[PET-OMat-S (machine-learned potential)] VIr4Ge3 (I4/mmm): min. optical phonon freq. at Γ (imag. as negative) = -37.25 cm⁻¹
[PET-OMat-S (machine-learned potential)] Ba2NiGe2O7 (P-421m): min. optical phonon freq. at Γ (imag. as negative) = 33.68 cm⁻¹
[DFT-PBEsol] NbMoAgAl5 (Pmm2): min. optical phonon freq. at Γ (imag. as negative) = 110.5 cm⁻¹
[MACE-MPA-0 (machine-learned potential)] CrRh2 (Pnma): min. optical phonon freq. at Γ (imag. as negative) = 93.98 cm⁻¹